Calculated properties

Within PET-OMAD-S (machine-learned potential), Ta3VNb2Ru2 (space group Fmmm) is found to have a S-wave velocity of the polycrystalline material of 2.499 km/s and an elastic-constant Debye temperature T$_{D}$ of 332.1 K.
K2Li2ZrTe4 (space group C222) was studied in DFT (PBEsol), where its S-wave velocity of the polycrystalline material equals 1.291 km/s and its elastic-constant Debye temperature T$_{D}$ equals 133.8 K.
Within DFT-LDA, orthorhombic Mn$_{2}$SnTe$_{4}$ (space group Cmmm, orthorhombic) (remark: not the ground state) is found to have a S-wave velocity of the polycrystalline material of 1.999 km/s and an elastic-constant Debye temperature T$_{D}$ of 224.8 K.
orthorhombic CuMg$_{3}$Sr$_{6}$Zn$_{2}$ (space group Cmmm, orthorhombic) was studied in PET-MAD-S 1.6 (machine-learned potential), where its S-wave velocity of the polycrystalline material equals 1.962 km/s and its elastic-constant Debye temperature T$_{D}$ equals 203.9 K.
cubic Ge$_{3}$Pt$_{4}$Si$_{5}$ (space group P$\bar{4}$3m, cubic) was studied in SevenNet-l3i5 (machine-learned potential), where its S-wave velocity of the polycrystalline material equals 1.196 km/s and its elastic-constant Debye temperature T$_{D}$ equals 158.6 K.
triclinic AlSeTe$_{3}$TlZn (space group P1, triclinic) was studied in HSE12, where its S-wave velocity of the polycrystalline material equals 1.772 km/s and its elastic-constant Debye temperature T$_{D}$ equals 186.2 K.
Within DFT (PBEsol), InSbO3 (space group Pna21) is found to have a S-wave velocity of the polycrystalline material of 1.925 km/s and an elastic-constant Debye temperature T$_{D}$ of 242.0 K.
orthorhombic Ca$_{3}$SSe$_{2}$ (space group Immm, orthorhombic) was studied in r2SCAN meta-GGA, where its S-wave velocity of the polycrystalline material equals 3.346 km/s and its elastic-constant Debye temperature T$_{D}$ equals 375.8 K.
Within PET-OMat-S (machine-learned potential), trigonal SSe$_{5}$Zn$_{6}$ (space group P31m, trigonal) is found to have a S-wave velocity of the polycrystalline material of 2.362 km/s and an elastic-constant Debye temperature T$_{D}$ of 275.8 K.
orthorhombic HfReTi$_{2}$ (space group Immm, orthorhombic) was studied in DFT (PBEsol), where its S-wave velocity of the polycrystalline material equals 2.598 km/s and its elastic-constant Debye temperature T$_{D}$ equals 335.1 K.
AuGaSTe (space group Cc) was studied in HSE06 hybrid DFT, where its S-wave velocity of the polycrystalline material equals 1.421 km/s and its elastic-constant Debye temperature T$_{D}$ equals 156.6 K.
tetragonal AlPdRhTa (space group I4/mmm, tetragonal) was studied in PET-OMAD-S (machine-learned potential), where its S-wave velocity of the polycrystalline material equals 2.829 km/s and its elastic-constant Debye temperature T$_{D}$ equals 385.5 K.